{"formula": "Al2SiO5 glass", "case": "reaction Si-O + HCl → Si-Cl + H-O of one molecule with one Si-O bond, initial state with the molecule next to one representative site: d(Si–O) = 1.61 Å, ∠Si–O–Si = 144°, attacked Si neighbors 4 O, leaving O neighbors 2 Si", "xc": "r2SCAN+rVV10", "remark": "a learned potential made the glass; other bonds change too", "Si–O distance for the scissile bond (attacked to departing atom) [Å]": 1.62, "interatomic distance from the attacked Si center to the Cl of the reacting molecule [Å]": 4.05, "separation of the migrating hydrogen from the molecule-derived chlorine [Å]": 1.60, "O(leaving)–H(transferred) distance [Å]": 5.07}